Computed values

| compound | symmetry | case | theory | remark | conduction band minimum below the vacuum level [eV] |
|---|---|---|---|---|---|
| ordered WSe1.5S0.5 | #8 | isolated sheet, 2 layers | DFT-PBE | doubtful | 3.47 |